Calculated properties

Within r2SCAN+rVV10, the reaction Hf-N + HF → Hf-F + H-N of one molecule with one Hf-N bond in Hf2Si2O5N2 with an amorphous structure (at one 2.33 Å bond picked for a low transition state, with the attacked Hf bonded to 3 N and 2 O, and the leaving N to 2 Si and 2 Hf at angles of 85°, 87° and 141° to the bond) (remark: this method missed its lab check on reaction energies; a learned potential made the glass; other bonds change too; the search is unsure in glasses with a metal; the molecule falls apart with no barrier; the attacked bond doesn't fully break) is found to have a ΔEr with respect to the isolated gas molecule and the empty glass host (exothermic if < 0) of -1.61 eV. Within r2SCAN, a Zn atom (bonded to 4 O; 3.18 Å from the defect) at interstitial H (charge -1; as a hydroxyl; nearest metals Ga at 2.3 Å, Ga at 2.3 Å, Zn at 2.4 Å, Zn at 2.5 Å and In at 3.2 Å) in amorphous InGaZnO4 generated with a cooling rate of 270 K/ps (remark: not checked against measurements; a learned potential made the glass; metals trap two of the electrons, and in HSE06 such forms are almost never as stable as charge +1; includes a lasting rearrangement of the glass; without the cell's charged background, about 0.2 eV higher per unit of positive charge; with the core hole its sign may differ) is found to have a Zn 1s binding energy shift in the initial-state approximation, relative to the Zn mean in the pristine film of -0.20 eV and an initial-state contribution to the Zn 1s binding energy shift, referenced to the same atom with no defect present of -0.74 eV. a single O atom adsorbed on the bare Ta-terminated θ-TaN(0001) surface was studied in RPBE (remark: the same calculation in r2SCAN+rVV10 missed its lab check on barriers), where its Ea for hopping along the fast-diffusion direction equals 0.850 eV. Within DLPNO-CCSD(T)/CBS//B3LYP-D4 plus ωB97M-V/SMD solvation with no outer waters and a literature proton hydration energy, the aqueous equilibrium [SiF2(OH)3]⁻ ⇌ [SiO2F2]²⁻ + H2O + H⁺ (remark: the same calculation in ωB97M-V/SMD missed its lab check; the method's mean absolute error on like measurements is 4.4 log units) is found to have a −log Ka at 25 °C of 25.5.